## third intermediate in the aqueous cleavage of the Ge-N bond of Ge(OH)3-NH2 (a cluster model of the oxidised surface of a nitride of Ge) by F⁻, 3 further explicit waters, etchant at 1 mol/L, associative path; at this point: adduct
ωB97M-V/SMD//B3LYP-D4 results
Ge-N Wiberg bond order (bond to the leaving group): 0.40
intrinsic atomic orbital charge on the central Ge: 1.69 e
intrinsic atomic orbital charge on the leaving N: -0.75 e
Ge-F Wiberg bond order (new bond): 0.46

## the first transition state in the aqueous cleavage of the Ge-N bond of Ge(OH)3-NH2 (a cluster model of the oxidised surface of a nitride of Ge) by HF with H3O⁺, 3 further explicit waters, etchant at 1 mol/L, its parts already together, associative path; at this point: Ge-F forms and H transfer
ωB97M-V/SMD//B3LYP-D4 results
Ge-N Wiberg bond order (bond to the leaving group): 0.56
intrinsic atomic orbital charge on the central Ge: 1.76 e
intrinsic atomic orbital charge on the leaving N: -0.75 e
Ge-F Wiberg bond order (forming bond): 0.11

## second transition state in the aqueous cleavage of the Ge-N bond of Ge(OH)3-NHGe(OH)3 (a cluster model of the oxidised surface of a nitride of Ge) by acid hydrolysis with H3O⁺, 3 further explicit waters, etchant at 1 mol/L, associative path; at this point: Ge-N breaks and H transfer
ωB97M-V/SMD//B3LYP-D4 results
Ge-N Wiberg bond order (bond to the leaving group): 0.08
intrinsic atomic orbital charge on the central Ge: 1.78 e
intrinsic atomic orbital charge on the leaving N: -0.96 e

## first intermediate in the aqueous cleavage of the Ge-N bond of Ge(OH)3-NH2 (a cluster model of the oxidised surface of a nitride of Ge) by OH⁻, 3 further explicit waters, etchant at 1 mol/L, associative path; at this point: adduct
ωB97M-V/SMD//B3LYP-D4 results
Ge-N Wiberg bond order (bond to the leaving group): 0.76
intrinsic atomic orbital charge on the central Ge: 1.66 e
intrinsic atomic orbital charge on the leaving N: -0.96 e